{"formula": "the reaction CH4* → CH3* + H* on Si/Ti-terminated Ti5Si3(0001)", "xc": "rev-vdW-DF2", "remark": "this method missed its lab check; the program warned about an electronic state", "reaction barrier measured from the adsorbed reactant [eV]": 0.42, "transition-state energy referenced to the vapor-phase reactant [eV]": 0.19}
{"formula": "gas-phase ion-pair formation e⁻ + Cu(nacnac)(C2H4) → Cu(C2H4)⁻ (as loosely held pieces) + nacnac⁺ (rearranged) + e⁻", "case": "nacnac: N,N'-dimethyl-2,4-pentanediiminato", "xc": "B2GP-PLYP-D3(BJ)//ωB97X-D3(BJ)", "remark": "not checked against measurements", "thermochemical onset at 0 K [eV]": 8.41}
{"formula": "the gas-phase protolysis SnH3(CH3) + H2 → SnH4 + CH4", "xc": "transition-state theory with Eckart tunneling on ωB97M-V//ωB97X-D3(BJ)", "remark": "this method missed its lab check on rates", "common logarithm of the limiting high-pressure reaction probability per collision at 100 °C": -40.9, "common logarithm of the limiting high-pressure reaction probability per collision at 200 °C": -34.2, "common logarithm of the limiting high-pressure reaction probability per collision at 300 °C": -29.0, "common logarithm of the limiting high-pressure reaction probability per collision at 400 °C": -25.2}
{"formula": "single Ru adatom at a square-microfacet (A-type) step on Ru(0001) with Ni occupying every third site along its edge", "xc": "transition-state theory on r²SCAN+rVV10 with PBEsol's prefactor", "remark": "this method missed its lab check on barriers; the program warned about an electronic state; functionals disagree on its spin; the slab's magnetism may be an artefact; the added element's arrangement is assumed", "per-path rate constant for adatom hopping on the terrace at 25 °C [s⁻¹]": 150, "per-path rate constant for adatom hopping on the terrace at 100 °C [s⁻¹]": 19000, "per-path rate constant for adatom hopping on the terrace at 250 °C [s⁻¹]": 4.4e+06, "per-path rate constant for adatom hopping on the terrace at 400 °C [s⁻¹]": 9.2e+07}
{"formula": "amorphous In-Ga-Zn oxide (In:Ga:Zn = 1:2:1)", "case": "H atom (neighbours Ga at 1.64 Å (which has 3 O), In at 2.35 Å (4 O); nearest O at 2.76 and 2.80 Å) at an O vacancy holding one H (charge +1; as H on metal; the missing O was bonded to 2 In and 1 Ga; nearest metals Ga at 1.9 Å, In at 2.3 Å, In at 2.3 Å, Zn at 3.0 Å and In at 3.7 Å)", "xc": "r2SCAN meta-GGA", "remark": "such values missed their lab check, which had only other elements; a learned potential made the glass", "C_Q (e²qQ/h) of ²H [MHz]": 0.059, "ηQ": 0.29}
{"formula": "ordered Mg0.25Zn0.75Se", "sg": "P-43m, No. 215", "case": "Li_{Mg}, ordered alloy, chemical potentials referenced to the elemental phases", "xc": "r²SCAN with HSE06 band edges", "remark": "not checked against measurements", "E_form (EF at midgap) [eV]": 0.83, "favoured charge state with the Fermi energy at the middle of the band gap [e]": -1}
{"formula": "argutite (germania)", "case": "Mo_{Ge}, net magnetization 2 μB (q = 0), 3 μB (q = -1)", "xc": "DD-r²SCAN", "remark": "such values missed their lab check", "photoluminescence linewidth at 0 K for recombination of a valence-band hole with the defect in charge state -1 [eV]": 0.65}
{"formula": "zinc-blende gallium(III) phosphide", "sg": "F-43m, No. 216", "case": "P_{Ga}, net magnetization 1 μB (q = +1), 0 μB (q = 0)", "xc": "r2SCAN meta-GGA", "remark": "this method missed its lab check", "charge-state transition level (+1/0) referenced to the VBM [eV]": 1.01, "charge-state transition level (+1/0) under the CBM [eV]": 0.83}
{"formula": "pristine (111) facet of Ir", "case": "ordered monolayer of the phosphonic acid C10H6F17O3P (R-PO(OH)2 → RPO3H* + ½ H2, R = 1H,1H,2H,2H-perfluorodecyl), coverage 3.14 molecules nm⁻², 2 per surface cell", "xc": "rev-vdW-DF2", "remark": "not checked against measurements; a thicker slab probably binds a little more strongly", "ΔE_rxn per molecule (vs uncoated surface + gas, negative if favourable) [eV]": -1.87, "ΔE_rxn per unit area (vs uncoated surface + gas, negative if exothermic) [eV/nm²]": -5.9}
{"formula": "gaseous Zr(NCO)(NMe2)3⁻", "case": "doublet, anion of: tris(dimethylamido)(isocyanato)zirconium", "xc": "ωB97X-D3(BJ)", "Zr partial atomic charge (Hirshfeld) [e]": 0.56, "net Hirshfeld charge on the coordinated –N=C=O group [e]": -0.53, "lowest net charge (Hirshfeld) on an individual dimethylamide ligand [e]": -0.36, "most positive Hirshfeld partial charge on a single N(CH3)2 ligand [e]": -0.34, "Hirshfeld spin density on Zr": 0.76, "Hirshfeld spin density on the isocyanato (NCO) ligand": 0.05}
{"formula": "monoclinic hafnia", "sg": "P21/c, No. 14", "case": "(Sc_{Hf}–Sn_{Hf}) defect complex, charge 0, spin 1/2, about C1 symmetry, nucleus: O with 2 Hf at 2.02 to 2.10 Å and 1 Sc at 2.05 Å, 2.76 Å from the atom with the most spin", "xc": "HSE06 hybrid DFT", "p-projected spin magnetization within the atom's PAW sphere [electrons]": 0.027}
{"formula": "Mo bulk diffusion in W (bcc)", "xc": "DFT (PBEsol)", "remark": "the same calculation in r2SCAN missed its lab check", "activation enthalpy of diffusion, including any defect formation enthalpy [eV]": 5.10}
{"formula": "Sn–O bond cleavage in Sn(OH)F2-OSn(OH)3 (a cluster model of SnO2) by HF together with H3O⁺ in aqueous solution", "case": "3 additional explicit water molecules, 1 M preassociated etchant, incoming ligand binds to the metal first", "xc": "ωB97M-V/SMD//B3LYP-D4", "remark": "this method missed its lab check; includes the metal's uptake of water; the metal may hold too few waters; forms with a further bridge, which can be much lower, were left out", "G(reactant complex) − G(separated reactants) at 25 °C [kJ mol⁻¹]": -157.9, "ΔG of the intermediate vs. separated reactants (bond intact, new ligand other than H2O on the metal, 25 °C) [kJ mol⁻¹]": -187.8, "Gibbs free energy of TS2 (Sn–O bond cleavage) relative to the separated reactants at 25 °C [kJ mol⁻¹]": -121.3, "G(product complex) − G(separated reactants) at 25 °C [kJ mol⁻¹]": -174.3}
{"formula": "wurtzite AlN", "sg": "P63mc", "case": "B on Al's site next to Mg on Al's site, charge 0, spin 1/2, about Cs symmetry", "xc": "HSE06 hybrid DFT", "N↑ − N↓ summed over all Al atoms [electrons]": 0.01, "N↑ − N↓ summed over all B atoms [electrons]": 0.00, "N↑ − N↓ summed over all Mg atoms [electrons]": 0.00, "N↑ − N↓ summed over all N atoms [electrons]": 0.99}
{"formula": "Ru(chd)(CO)3 adsorbed on Al-terminated RuAl(100) precovered with 1.9 CH3CH(CH2)CH3 per nm²", "case": "1.61 nm² cell, chd: 1,3-cyclohexadiene", "xc": "optB88-vdW//rev-vdW-DF2", "remark": "the same calculation in rev-vdW-DF2 missed its lab check on clean surfaces", "adsorption energy E_ads (negative = bound) [eV]": -1.75, "adsorption energy relative to that on the clean surface (positive = destabilized) [eV]": -0.34}
{"formula": "AlN with dual cation substitution by Li (8.33%) and Ti (16.7%) in the layered-hexagonal (h-BN-type) phase, layers held planar", "case": "zero stress, one Al36Ti8Li4N48 special quasirandom structure (SQS)", "xc": "r²SCAN+rVV10", "effective number of nearest neighbors of N": 4.7, "average bond length of N [Å]": 1.961}
{"formula": "MgZnO2:Mo (space group Pmc2₁) with Mo substituting 6.25% of Mg, [Mo_Mg] = 1.3×10²¹ cm⁻³", "case": "ordered alloy, periodic array of neutral dopants, at the undoped r2SCAN lattice, site symmetry 1, no spin-orbit coupling", "xc": "HSE06 on r²SCAN geometries", "remark": "not checked against measurements; another form is close in energy, and other methods may prefer it", "calculated mean energy of the second-lowest majority-spin impurity band in the gap above the valence band edge [eV]": 2.97, "calculated second-lowest majority-spin gap impurity band minimum relative to the VBM [eV]": 2.94, "calculated upper edge of the second-lowest majority-channel impurity band within the gap, above the valence-band edge [eV]": 2.98, "occupation of the second-lowest majority-spin in-gap impurity band [%]": 100, "localisation on Mo of the next-to-lowest majority-spin impurity band in the gap [%]": 70, "projection of the second-lowest majority-spin in-gap impurity band onto the atoms adjacent to Mo [%]": 22}
{"formula": "4H-silicon carbide", "case": "(C_{Si}–Sc_{Si}) defect complex, 4H polytype, charge 0, spin 1/2, on the hexagonal site of Si and the quasi-cubic site of Si, about Cs symmetry, nucleus: C with 4 Si at 1.88 to 1.89 Å, 2.93 Å from the atom with the most spin", "xc": "r²SCAN on HSE06 geometries", "local spin population from Voronoi analysis [electrons]": 0.038}
{"formula": "α-cristobalite SiO2(101) surface with 4.9 single silanol groups per nm²", "case": "band of the torsion of OH bonded to Si (one mode per cell) at the reacting site before the step O-Hf(OMe)3* + H2S → O-Hf(OMe)2(SH)* + MeOH (earlier: Hf(OMe)4 monomer binds at O-H and loses OMe as MeOH), 1.6 nm² per periodic cell", "xc": "DFT (PBEsol)", "remark": "such values missed their lab check in r2SCAN+rVV10", "ω_harm [cm-1]": 766}
{"formula": "the gas-phase ligand exchange TaI5 + SiCl4 → TaClI4 + SiCl3I", "xc": "transition-state theory with Eckart tunneling on PW6B95-D3(BJ)//ωB97X-D3(BJ)", "remark": "not checked against measurements", "log₁₀ of the second-order rate constant (cm³ molecule⁻¹ s⁻¹) in the infinite-pressure limit at 100 °C": -26.7, "log₁₀ of the second-order rate constant (cm³ molecule⁻¹ s⁻¹) in the infinite-pressure limit at 200 °C": -24.3, "log₁₀ of the second-order rate constant (cm³ molecule⁻¹ s⁻¹) in the infinite-pressure limit at 300 °C": -22.7, "log₁₀ of the second-order rate constant (cm³ molecule⁻¹ s⁻¹) in the infinite-pressure limit at 400 °C": -21.6}
{"formula": "an O vacancy with added 2 H near the interface of amorphous Al2O3 on β-Ga2O3(-201)", "case": "3.3 Å into the β-Ga2O3 from interface 1", "xc": "HISS", "remark": "one site in one model; shallow levels aren't counted; the passivant doesn't stay bonded at the defect; includes a wider rearrangement of the stack; its depth differs with its charge", "stable charge state at EF = VBM of β-Ga2O3 [e]": 4, "thermodynamically stable charge state with Fermi level at the conduction band edge of β-Ga2O3 [e]": 0.00}
{"formula": "amorphous In-Ga-Zn oxide (In:Ga:Zn = 3:2:1)", "case": "Ga atom (bonded to 4 O at 1.78 to 1.87 Å), defect-free, quenched sample 8", "xc": "r²SCAN with semicore states", "remark": "such values missed their lab check; a learned potential made the glass", "NQCC C_Q for Ga-71 [MHz]": -16.5}
{"formula": "alpha-stannous oxide", "sg": "P4/nmm, No. 129", "case": "(F_{O}–H_{i}) defect complex, charge state +2", "xc": "r2SCAN meta-GGA", "remark": "such values missed their lab check", "O 1s initial-state CLS (binding-energy scale, perfect-crystal reference) of one atom at a distance of 4.3 Å from the defect centre [eV]": 0.44}
{"formula": "molybdenum monocarbide (MoC)", "sg": "P-6m2, No. 187", "case": "indium diffusion via vacancies, substituting for C, as a complex with a vacant C site", "xc": "r2SCAN meta-GGA", "indium Bader net charge in the minimum-energy state [e]": -0.03, "magnetic moment of In in the lowest-energy state [μB]": 0, "ground-state relaxation volume [Å^3]": 17.3, "d_min(In-Mo) in the lowest-energy configuration [Å]": 2.40, "d_min(In-C) in the lowest-energy configuration [Å]": 2.82}
{"formula": "wurtzite gallium(III) nitride", "sg": "P63mc, No. 186", "case": "(F_{N}–Fe_{Ga}) defect complex, charge +2, spin 5/2, about Cs symmetry, nucleus: Fe with 3 N at 1.91 to 1.92 Å and 1 F at 2.10 Å, part of the defect and with the most spin", "xc": "DD-PBE0 on HSE06 geometries", "local spin population from Voronoi analysis [electrons]": 4.073}
{"formula": "bare a-Al2O3", "case": "surface O atom (bonded to H and 2 Al; donating an H bond to O; level with the adsorbate-free surface's top heavy atom) beside reacted acetic acid (split into C2H3O2 (on Al) and H (on O)), adsorption density 0.90 nm⁻²", "xc": "r²SCAN ΔSCF on r²SCAN+rVV10 geometries", "remark": "one small patch, and a learned potential made the glass; other products may be lower", "O 1s binding energy (referenced to the vacuum level of the adsorbate-free surface, calibrated to one measured line) [eV]": 537.83, "O 1s core-level shift with respect to the substrate line [eV]": 0.96, "O 1s initial-state shift vs. the substrate line [eV]": 0.40, "O 1s final-state shift vs. the substrate line [eV]": 0.56}
{"formula": "interstitial C at the metastable form of the Σ5 (310)[001] symmetric tilt grain boundary in θ-CuAl2", "case": "solute coverage of one atom per 0.91 nm²", "xc": "RPBE", "remark": "not checked against measurements; a lower structure may exist; on the faces it's nearly two separate defects; the fracture surfaces are metastable", "solute-induced change in the work of separation per solute atom in the Rice-Wang model, lowest-energy site on either fracture surface (negative = embrittling) [eV]": -0.18}
{"formula": "(2×1)-reconstructed bare diamond(100) surface with unbuckled dimers", "case": "C atom (in C2H5O; bonded to 3 H and C) of reacted EtOH (split into C2H5O (on C) and H (on C)), adsorption density 0.99 nm⁻²", "xc": "HSE06 ΔSCF on r²SCAN+rVV10 geometries", "remark": "not checked against measurements; other products may be lower", "C 1s CLS vs. C bonded to 3 H and C in gas-phase ethanol [eV]": -0.38}
{"formula": "Sc/H co-substituted polar orthorhombic ZrO2, Sc at 6.25% of the cation sublattice and H at 3.12% of the anion sublattice", "case": "no applied stress, one quasirandom Zr30Sc2O62H2 supercell, single-domain homogeneous reversal by way of the T phase (P4_2/nmc)", "xc": "r²SCAN+rVV10", "remark": "this method missed its lab check; real films switch at far lower fields", "intrinsic coercive field for forward switching, from the steepest slope of the energy path [MV/cm]": 10.5, "intrinsic coercive field from the maximum slope of the switching path, backward [MV/cm]": 9.6}
{"formula": "zinc telluride (ZnTe)", "sg": "F-43m, No. 216", "case": "Bi_{Zn}, lowest-energy structure taken separately for each charge", "xc": "DD-r²SCAN", "remark": "not checked against measurements", "relaxation volume (charge state -1, electron reservoir at the VBM) [Å^3]": 30.5, "Ω_rel for q = -1 with EF at the conduction-band minimum [Å^3]": 13.6, "minimum dE_f/dε over defect orientations for biaxial tensile strain in the (001) plane, q = -1, EF at the VBM [meV/%]": -97, "maximum dE_f/dε over defect orientations for biaxial tensile strain in the (001) plane, q = -1, EF at the VBM [meV/%]": -71, "minimum ∂E_form/∂ε over orientations, uniaxial tension along [110] with lateral relaxation, charge state -1, Fermi level at Ev [meV/%]": -51, "maximum strain derivative of the defect formation energy over orientations, uniaxial tension along [110], charge state -1, Fermi level at the VBM [meV/%]": -31}
{"formula": "amorphous indium gallium zinc oxide with an atomic ratio of In:Ga:Zn = 1:3:6", "case": "O atom (of a hydroxyl; neighbours Zn at 1.98 Å (which has 4 O), Zn at 2.15 Å (5 O), In at 2.33 Å (6 O); H at 0.983 Å; 0.98 Å from the defect) at interstitial H (charge +1; as a hydroxyl; nearest metals Zn at 2.4 Å, Zn at 2.4 Å, Zn at 2.5 Å, In at 2.8 Å and Ga at 2.8 Å)", "xc": "LAK ΔSCF on r²SCAN geometries", "remark": "a learned potential made the glass; includes a lasting rearrangement of the glass; without the cell's charged background, about 0.2 eV higher per unit of positive charge", "ΔBE(O 1s) relative to the O mean in the defect-free film [eV]": 1.48}
{"formula": "the intermediate in the aqueous cleavage of the Si-O bond of SiF2-O in the ring SiF2O(SiH2O) (a cluster model of strained SiO2) by water (helped by H3PO4)", "case": "3 further explicit waters, etchant at 1 mol/L, associative path; at this point: adduct", "xc": "B3LYP-D4/C-PCM", "Si–O distance to the leaving group [Å]": 1.821}